DFT results

compound; system; functional; remark; energy of the crystal that it was cut from relative to the bulk wurtzite (P63mc) phase [meV per cation]
a free-standing (110) film of 5 cation layers cut from rock salt (Fm-3m) GaN; bare; one-shot HSE06 on r2SCAN+rVV10 orbitals and geometries; not checked against measurements; 971.7
a free-standing (110) film of 3 cation layers cut from rock salt (Fm-3m) ZnO; bare; LDA on r2SCAN+rVV10 geometries; not checked against measurements; 216.6